Simulation summary

* AlRu in Pm-3m, vacancy-mediated migration of Ta, occupying the Al lattice site, associated with a missing Al atom: DFT-r2SCAN (remark: not checked against measurements; activation energies built on it missed their lab check) migration barrier in all three dimensions 4.33 eV, energy of the highest solute–vacancy exchange transition state above the lowest-energy solute–vacancy pair 4.33 eV